First-principles data

According to r2SCAN meta-GGA, Ti diffusion along the Σ9 (114)[1-10] symmetric tilt grain boundary in bcc W (remark: this method missed its lab check) has a segregation energy from its most stable site in bulk W (negative if bound) of -0.48 eV.